{"formula": "elementary step N2H4* + O* → NH2NH* + OH* on Ru(10-11)", "xc": "rev-vdW-DF2", "remark": "this method missed its lab check; the barrier may be too low, as DFT didn't follow the whole path", "Ea relative to separately adsorbed reactants [eV]": 0.57}
{"formula": "reaction step from RhCl(PF3)2* and BH2* to Rh(PF3)2* and BH2Cl* on the Rh(211) facet", "xc": "RPBE//rev-vdW-DF2", "remark": "a bond is so stretched that an adsorbate may be little more than its pieces; the barrier may be far too high, as the path may not begin at the reactant's lowest pose; the path may not begin at the reactant's pose; only an estimate, as no saddle converged; further bonds break past the saddle", "Ea relative to separately adsorbed reactants [eV]": 0.76}
{"formula": "surface step Al(C2H5)2* + RhCl(CO)2* → Al(C2H5)2Cl* + Rh(CO)2* on the Al/Rh-terminated (110) face of RhAl", "xc": "optB88-vdW//rev-vdW-DF2", "remark": "the same calculation in rev-vdW-DF2 missed its lab check", "Ea relative to separately adsorbed reactants [eV]": 0.10}
{"formula": "the reaction Ni(tmeda)Cl2* + SiI3* → Ni(tmeda)Cl* + SiClI3* on Si-terminated NiSi2(111)", "case": "tmeda: tetramethylethylenediamine", "xc": "RPBE//rev-vdW-DF2", "remark": "the path may rise further; only an estimate, as no saddle converged", "Ea relative to separately adsorbed reactants [eV]": 0.72}
{"formula": "the reaction CH2C(C)NCHC* + O* → CHC(C)NCHC* + OH* on Ni(111)", "xc": "RPBE//rev-vdW-DF2", "Ea relative to separately adsorbed reactants [eV]": 1.35}
{"formula": "the reaction Pt(Cp)* + H* → Pt* + CpH* on Si-terminated PtSi(011) (axes b < a < c)", "xc": "optB88-vdW//rev-vdW-DF2", "remark": "the same calculation in rev-vdW-DF2 missed its lab check; only an estimate, as no saddle converged", "Ea relative to separately adsorbed reactants [eV]": 1.47}
{"formula": "MoF(ads) + H(ads) → Mo(ads) + HF(ads) on Si-terminated tetragonal MoSi2(112)", "xc": "rev-vdW-DF2", "remark": "this method missed its lab check; the saddle is only one stage's, and another may be higher; DFT didn't follow the whole path; the top lies below the separated reactants or products", "Ea relative to separately adsorbed reactants [eV]": 2.03}
{"formula": "the reaction MoCl5* + B* → MoCl4* + BCl* on Mo(110)", "xc": "rev-vdW-DF2", "remark": "this method missed its lab check; a lower path, on which other bonds change too, may exist; only an estimate, as no saddle converged", "Ea relative to separately adsorbed reactants [eV]": 0.69}
{"formula": "reaction Al(CH3CH(CH2)CH3)3F* + TiF3* → Al(CH3CH(CH2)CH3)2F* + Ti(CH3CH(CH2)CH3)F3* on Al-terminated γ-TiAl(110)", "xc": "RPBE//rev-vdW-DF2", "remark": "may include the slab's own magnetism", "Ea relative to separately adsorbed reactants [eV]": 0.55}
{"formula": "elementary step WBr2* + H* → WBr* + HBr* on W(110)", "xc": "r²SCAN+rVV10//rev-vdW-DF2", "remark": "the same calculation in rev-vdW-DF2 missed its lab check; probably too high; only an estimate, as no saddle converged", "Ea relative to separately adsorbed reactants [eV]": 3.29}
{"formula": "elementary step CH2CCHCH* + O* → CH2CCHC* + OH* on Ir(111)", "xc": "optB88-vdW//rev-vdW-DF2", "remark": "the same calculation in rev-vdW-DF2 missed its lab check", "Ea relative to separately adsorbed reactants [eV]": 1.41}
{"formula": "the reaction Al(N(CH3)2)3* + Ni(tmeda)Cl2* → Al(N(CH3)2)3Cl* + Ni(tmeda)Cl* on Al/Ni-terminated NiAl(110)", "case": "tmeda: tetramethylethylenediamine", "xc": "optB88-vdW//rev-vdW-DF2", "remark": "the same calculation in rev-vdW-DF2 missed its lab check; only an estimate, as no saddle converged", "Ea relative to separately adsorbed reactants [eV]": 0.36}
{"formula": "elementary step CH3NC(CH3)NCH2O* + O* → CH3NC(CH3)NCHO* + OH* on Cu(111)", "xc": "optB88-vdW//rev-vdW-DF2", "remark": "the same calculation in rev-vdW-DF2 missed its lab check", "Ea relative to separately adsorbed reactants [eV]": 0.86}
{"formula": "reaction CoCp(CO)2* + H* → Co(CO)2* + CpH* on Co/Si-terminated CoSi2(110)", "xc": "r²SCAN+rVV10//rev-vdW-DF2", "remark": "the same calculation in rev-vdW-DF2 missed its lab check; the saddle is only one stage's, and another may be higher; DFT didn't follow the whole path", "Ea relative to separately adsorbed reactants [eV]": 0.91}
{"formula": "the reaction RhCp(CO)2* + H* → Rh(CO)2* + CpH* on Si-terminated MnP-type RhSi(011) (axes b < a < c)", "xc": "rev-vdW-DF2", "remark": "this method missed its lab check; the path may rise further; a lower path, on which other bonds change too, may exist; only an estimate, as no saddle converged", "Ea relative to separately adsorbed reactants [eV]": 0.98}
{"formula": "Ta(CH3)3Cl* + AlH(CH3)2Cl* → Ta(CH3)4Cl* + AlH(CH3)Cl* on Al3Ta(110) (Al termination)", "xc": "r²SCAN+rVV10//rev-vdW-DF2", "remark": "the same calculation in rev-vdW-DF2 missed its lab check; close to its periodic image, so may depend on the cell's size", "Ea relative to separately adsorbed reactants [eV]": 2.03}
{"formula": "Cl transfer from ScCp2Cl* to AlH3* to form ScCp2* and AlH3Cl* on Al/Sc-terminated Al3Sc(111)", "xc": "rev-vdW-DF2", "remark": "this method missed its lab check; a lower path, on which other bonds change too, may exist; only an estimate, as no saddle converged", "Ea relative to separately adsorbed reactants [eV]": 0.72}
{"formula": "reaction of surface-bound MoO2(NH2)Br2 with one hydrogen adatom that leaves MoO2(NH2)Br and HBr adsorbed on the Mo/N-terminated (001) face of beta-phase Mo2N", "xc": "r²SCAN+rVV10//rev-vdW-DF2", "remark": "the same calculation in rev-vdW-DF2 missed its lab check; a much lower path may exist; only an estimate, as no saddle converged", "Ea relative to separately adsorbed reactants [eV]": 1.86}